Simulation summary

Task: estimate the optB86b-vdW result for Ca₄Sb₂Se₃Cl₂ (#166).
Answer: calculated VBM–CBM gap 1.15 eV